Computed values

cubic Li3Bi [Fm-3m], same cell size and shape as Li3Sb | PW91+SOC | calculated band gap: 0.0 eV; vs measured: unstrained Li3Bi (Fm-3m): band gap = 0.7 eV (thermal gap)
trigonal CuNiAl3 [P3m1] | PBEsol | calculated band gap: 0.0 eV